Calculated properties

| compound | theory | binding energy E_b [eV] | common logarithm of the drift in threshold voltage in mV | decimal logarithm of the gate current per unit area in amperes per square centimetre | log10(RTN/µV) |
|---|---|---|---|---|---|
| three-coordinate F in the HfO2 layer of a HfO2 (3 nm)/SiO2 (1.4 nm) gate stack with an interface dipole of −0.2 V | r2SCAN (Freysoldt) | 0.000 | -0.549 | -3.86 | 2.27 |